Simulation summary

crystal, space group, case, method, remark, result
"NH₂/OH/NH-terminated amorphous Si₂N₂O (1.7, 3.4 and 3.4 groups/nm², respectively)", -, "SiH4 adsorbed, 1.18 nm² cell", ωB97M-V//r2SCAN+rVV10, not checked against measurements; one patch of a glass that a learned potential made; the slab has a lower form, molecular adsorption energy (negative if bound) -0.34 eV
a-In–Ga–Zn–O with cation ratio In:Ga:Zn = 2:1:1, -, "Ga atom (bonded to 5 O at 1.89 to 1.96 Å), defect-free, quenched sample 2", LAK on r2SCAN geometries, such values missed their lab check; a learned potential made the glass, quadrupole coupling C_Q of ⁷¹Ga 12.7 MHz
wurtzite Al₀.₆₇Sc₀.₃₃N in which Be replaces 12.5% of the cations and 4.17% of the N sites are left vacant for charge compensation, -, "stress-free, one quasi-random Al26Sc16Be6N46 cell", LDA, the same calculation in r2SCAN+rVV10 missed its lab check, optical permittivity perpendicular to c 5.51; optical permittivity along c 5.93
non-crystalline HfO₂ with 6.7 surface OH groups per square nanometer, -, "reaction [C4H9S]* + Hf(NMe2)4 → NMe2* + [C4H9S]Hf(NMe2)3 (Hf(NMe2)4 = tetrakis(dimethylamido)hafnium) at a full inhibitor layer of butanethiol (bound by BuSH + OH* → C4H9S* + H2O; 3.3 per nm²), 1.19 nm² cell, gas at 10 Pa", transition-state theory on HSE06-D3(BJ)//r2SCAN+rVV10, "not checked against measurements; from a constrained structure, not a true saddle; one patch of a glass that a learned potential made; with estimated vibrations", "log10 of the net rate per site in s⁻¹, ignoring competing reactions (150 °C) -11.5; log10 of the net rate per site in s⁻¹, ignoring competing reactions (250 °C) -10.8; log10 of the net rate per site in s⁻¹, ignoring competing reactions (350 °C) -10.3"
SiHBr3 adsorbed on Si-terminated tetragonal MoSi2(112), -, -, detailed balance with unit sticking on rev-vdW-DF2, this method missed its lab check on binding energies, log10 of the desorption rate constant in s⁻¹ (200 °C) 12.0; log10 of the desorption rate constant in s⁻¹ (300 °C) 12.8; log10 of the desorption rate constant in s⁻¹ (400 °C) 13.2
Ru(0001) (clean surface), -, "tetrakis(ethylmethylamido)hafnium adsorbed on a full inhibitor layer of ethanol (bound by EtOH → C2H5O* + ½ H2; 5.7 per nm²), less one molecule per cell,, 1.57 nm² cell", optB88-vdW//r2SCAN+rVV10, not checked against measurements, molecular adsorption energy (negative if bound) -0.98 eV
amorphous In-Zn-O with In:Zn = 1:3, -, "Zn atom (bonded to 4 O; 3.70 Å from the defect) at an O vacancy (charge +2; the missing O was bonded to 4 Zn; nearest metals Zn at 2.4 Å, Zn at 2.5 Å, Zn at 2.5 Å, Zn at 2.6 Å and Zn at 2.8 Å)", r2SCAN, "not checked against measurements; a learned potential made the glass; without the cell's charged background, about 0.2 eV higher per unit of positive charge; with the core hole its sign may differ", initial-state Zn 1s binding-energy shift (relative to its element's mean in the defect-free film) -0.44 eV; initial-state Zn 1s binding-energy shift (relative to the same atom without the defect) 0.05 eV
"SiH2(NEt2)2 adsorbed on dried amorphous SiO2, with strained, exposed Si and 1.4 free OH per nm²", -, "coverage 0.69 per nm², reacted: split into SiC4H12N (on O) and C4H10N (on Si), 1 Si-N bond opened", rev-vdW-DF2//r2SCAN+rVV10, "the same calculation in r2SCAN+rVV10 missed its lab check; one small patch, and a learned potential made the glass; the surface is metastable, as it has a lower form; other products may be lower", reactive adsorption energy from the gas (negative if exothermic) -3.46 eV
the gas-phase ligand exchange TiBr4 + SiH2Cl2 → TiHBr3 + SiHBrCl2, -, -, ωB97X-D3(BJ), -, Ti-H distance (new bond in the first product) 1.65 Å; Ti-H Mayer bond order (new bond in the first product) 0.97; Hirshfeld charge on the Ti in the first product 0.34 e; Si-Br distance (new bond in the second product) 2.19 Å; Si-Br Mayer bond order (new bond in the second product) 1.21; Hirshfeld charge on the Si in the second product 0.33 e
monoclinic Ga₂O₃, -, "complex formed by a vacancy on the Ga sublattice and a Ge-for-Ga substitution, in the lowest form on its migration path", r2SCAN, not checked against measurements, "relaxation volume (charge -2, Fermi level at the valence band top) 0.2 Å³; relaxation volume (charge -2, Fermi level at the conduction band bottom) -14.3 Å³"
a-In–Ga–Zn–O with cation ratio In:Ga:Zn = 4:2:3, -, "O atom (bonded to 1 In and 2 Ga; 2.94 Å from the defect) at interstitial H (charge -1; as H on metal; nearest metals Zn at 1.7 Å, In at 2.0 Å, Zn at 2.4 Å, Ga at 3.2 Å and In at 3.2 Å)", HSE06 on r2SCAN geometries, such values missed their lab check; a learned potential made the glass; usually not the lowest form at this charge, quadrupole coupling C_Q of ¹⁷O 6.18 MHz
isolated neutral Al–Cu diatomic system, -, "lowest electronic state found, relative to the separate atoms", scalar-relativistic LDA, not checked against measurements, interaction energy (1.8 Å apart) -1.564 eV; interaction energy (2 Å apart) -2.742 eV
reaction Cu(hfac)(cod)* + H* → Cu(cod)* + Hhfac* on Cu(111), -, "Hhfac: hexafluoroacetylacetone (enol), cod: 1,5-cyclooctadiene, hfac: hexafluoroacetylacetonate", RPBE//rev-vdW-DF2, DFT didn't follow the whole path, activation barrier from the separately adsorbed reactants 0.97 eV
product-side complex on the gas-phase ligand-exchange pathway from ReF₆ + Al(CH₃)₃ to Re(CH₃)F₅ + Al(CH₃)₂F, -, doublet, PBE0-D3(BJ)//ωB97X-D3(BJ), not checked against measurements; strong spin-orbit coupling is left out, enthalpy at 298 K relative to the separated reactants -191.7 kJ/mol
ZnGaInO₄, P2/m, "complex formed by an O interstitial and a W-for-In substitution, Ga and Zn ordered in rows, charge +1, on the In site with 6 O at 2.17 to 2.23 Å, atom: W with 7 O at 1.82 to 2.18 Å, part of the defect", PBEsol ΔSCF on r2SCAN geometries, "such values missed their lab check, which had only other elements; less sure, as charge may have moved towards the hole", core-level W 4f binding-energy shift (relative to W on Ga's site at charge +3) -1.17 eV
TaSi₂, P6₂22, "W-for-Ta substitution, rich limits set by the pure elements or spontaneous vacancies, ignoring other compounds", r2SCAN, not checked against measurements, "solution energy (Ta-rich, W from bulk W) 0.73 eV; solution energy (Si-rich, W from bulk W) -0.65 eV"